DFT results

- reaction RuO(hfac)* → Ru(hfac)* + O* on Ru(0001), hfac: hexafluoroacetylacetonate: RPBE//rev-vdW-DF2 activation barrier from the adsorbed reactant 0.50 eV